KRh4As12 (Im-3, cubic) | r²SCAN+rVV10 | modulus of rigidity (G): 80 GPa | Young's modulus: 197 GPa
MoNi2Rh (Pmm2, orthorhombic) | DFT-r2SCAN | modulus of rigidity (G): 97 GPa | Young's modulus: 260 GPa
K4Be3O5 (C2/c, monoclinic) | DFT-r2SCAN | modulus of rigidity (G): 27 GPa | Young's modulus: 70 GPa
V36Rh17PdC18 (P-6m2, hexagonal) | DFT-r2SCAN | modulus of rigidity (G): 110 GPa | Young's modulus: 289 GPa
ordered ScSe0.8S0.2 (I4/m, tetragonal) | DFT-r2SCAN | modulus of rigidity (G): 48 GPa | Young's modulus: 122 GPa
ordered KMg0.5Zn0.5F3 (P4/mmm, tetragonal) | DFT-r2SCAN | modulus of rigidity (G): 45 GPa | Young's modulus: 114 GPa
Li3Cr2VO6 (C2/m, monoclinic) | DFT-r2SCAN | modulus of rigidity (G): 86 GPa | Young's modulus: 213 GPa
ordered Hg0.25Cd0.75Te (I-42m, tetragonal) | r²SCAN+rVV10 | modulus of rigidity (G): 14 GPa | Young's modulus: 37 GPa
Ca3Pd7Si4 (C2/m, monoclinic) | DFT-r2SCAN | modulus of rigidity (G): 44 GPa | Young's modulus: 118 GPa
SmNbRu2 (P4/mmm, tetragonal) | DFT-r2SCAN | modulus of rigidity (G): 57 GPa | Young's modulus: 153 GPa
KCaAs (P4/nmm, tetragonal) | r²SCAN+rVV10 | modulus of rigidity (G): 12 GPa | Young's modulus: 31 GPa
Sr3Zn2Ga (C2/c, monoclinic) | DFT-r2SCAN | modulus of rigidity (G): 12 GPa | Young's modulus: 32 GPa